DFT results

(0001) face of ruthenium with 25% of its hcp hollows filled by oxygen in a 2×2 superstructure, C atom (bonded to 2 H and 2 C; one of 2 alike) of intact adsorbed BuSH, 0.99 nm⁻² coverage
functional: r2SCAN ΔSCF on r2SCAN+rVV10 geometries
remark: not checked against measurements
initial-state part of the C 1s shift (relative to C bonded to 2 H and 2 C in gaseous BuSH, 1.52 and 1.53 Å from its heavy neighbours, after adding the adsorbate-free surface's work function): 0.95 eV

bare TiN(100), C atom (bonded to 2 H and 2 C) of intact adsorbed EtCOOH, coverage 0.86 per nm²
functional: r2SCAN ΔSCF on r2SCAN+rVV10 geometries
remark: not checked against measurements; at best metastable, as a reacted form is lower
initial-state part of the C 1s shift (relative to C bonded to 2 H and 2 C in gaseous EtCOOH, after adding the adsorbate-free surface's work function): 0.23 eV

silicon (100) surface (2×1) whose dimers each carry one hydrogen atom and one OH group, with all the groups on the same side of the row, C atom (in CO2; bonded to 2 O, and to Si of the surface) of reacted CO2 (inserted into a surface Si-Si bond), 0.85 nm⁻² coverage
functional: r2SCAN ΔSCF on r2SCAN+rVV10 geometries
remark: not checked against measurements; other products may be lower
initial-state part of BE(C 1s) − BE(1s of C bonded to 2 O in CO₂ gas): -1.37 eV